| Formula | Symmetry | Case | Functional | Remark | Result |
|---|---|---|---|---|---|
| Pt(110) [Fm-3m]/CsPbCl3(100) [Pm-3m] interface, lattice match 4 | - | - | r2SCAN+rVV10 | - | shortest interfacial contact distance 2.33 Å; interface dipole 0.802 eV |
| tetragonal MgIn2GeN4 | I-42m | - | HSE06 with spin-orbit coupling where it matters, at 300 K | - | m*_DOS,e (HSE06) 0.17 m0 |
| P63/mmc Mg(10-10) on Pm-3n W(100), fit 4 | - | - | r2SCAN+rVV10 | - | work of separation per unit area 3.16 J m-2; shortest interfacial contact distance 2.75 Å; work function of Mg minus that of W -0.592 eV |
| cubic ZnCr5Se8 | F-43m | - | r2SCAN | - | total magnetic moment per atom 1.14 μ_B/atom |
| Ag(110) [Fm-3m]/YbHg(110) [Pm-3m] interface, lattice match 2 | - | - | r2SCAN+rVV10 | - | work of separation per unit area 2.01 J m-2; shortest interfacial contact distance 2.83 Å; work function of Ag minus that of YbHg 0.738 eV |
| V2AlC(0001) [P63/mmc]/MgAl2O4(111) [Fd-3m] interface | - | - | r2SCAN+rVV10 | this method failed a lab check: work of separation | work of separation per unit area 2.86 J m-2 |
| PtSi on top of a-Al2O3 | - | - | r2SCAN | a learned potential made the glass; this method failed a lab check: effective work function on HfO₂ | effective workfunction Φ_eff 4.49 eV |
| CuRhO2(10-14) [R-3m]/LuVO4(100) [I41/amd] junction | - | - | r2SCAN+rVV10 with HSE06 band edges | - | VBO (CuRhO2 − LuVO4) 2.09 eV; CBO (CuRhO2 − LuVO4) -0.0364 eV |
| F-43m InP(110) on Pnma SnSe(100) | - | - | r2SCAN+rVV10 with HSE06 band edges | - | VBO (InP − SnSe) -0.220 eV; CBO (InP − SnSe) 0.179 eV |
| a-B0.8Al0.2O1.5 deposited on GaN | - | - | r2SCAN | a learned potential made the glass | insulator mass density ρ 1.84 g/cc; insulator ε∞ 2.09 |
| GaPSb (Sb fraction 0.6875)/Si0.09375Ge0.78125Sn0.125 on In0.45Ga0.55As(110) | - | - | HSE06+SOC | - | VBO (GaP0.3125Sb0.6875 − Si0.09375Ge0.78125Sn0.125) -0.183 eV; calculated band gap Eg of GaP0.3125Sb0.6875 0.932 eV; calculated band gap Eg of Si0.09375Ge0.78125Sn0.125 0.158 eV |
| PtSe2(0001) [P-3m1]/WS2(0001) [P63/mmc] interface | - | - | r2SCAN+rVV10 | - | shortest interfacial contact distance 3.47 Å; interface dipole 0.00528 eV |
| Ir(100) [Fm-3m]/TiAl3(001) [I4/mmm] interface | - | - | r2SCAN+rVV10 | - | work of separation per unit area 6.95 J m-2; shortest interfacial contact distance 2.62 Å; work function of Ir minus that of TiAl3 1.36 eV |
| LiCl(100) [Fm-3m]/ScAlO3(001) [Pnma] junction | - | - | r2SCAN+rVV10 with HSE06 band edges | - | VBO (LiCl − ScAlO3) -0.547 eV; CBO (LiCl − ScAlO3) 0.811 eV |
| ZnTe(110) [F-43m]/InGaAs2(100) [P-4m2] [zincblende (110)] interface | - | - | r2SCAN+rVV10 | - | work of separation per unit area 1.18 J m-2; shortest interfacial contact distance 2.40 Å; interface dipole -0.103 eV |
| Sc3Ti2Ta2AlB8C2 | P-6m2 | partner: Cu(001) | r2SCAN+rVV10 | - | work of adhesion to Cu(001) (r2SCAN+rVV10) 4.58 J m-2 |